Simulation summary

ordered InAs₀.₂₅P₀.₇₅ (P4̄3m), Si substituting for P, alloy with ordered site occupancies | DD-RSH-CAM | distance from the Si atom to its nearest neighbour, In (charge 0) 2.56 Å | displacement of the Si atom from the lattice site (charge 0) 0.07 Å